DFT results

When monoclinic Co2Cu5Ni5 (space group #12) is calculated with DFT (r2SCAN), the avg. NN distance at the Cu site (12 neighbors) is 2.495 Å.
We ran DFT (PBEsol) on monoclinic Co3Cu7 (space group #12) and found that its avg. NN distance at the Cu site (12 neighbors) is 2.507 Å.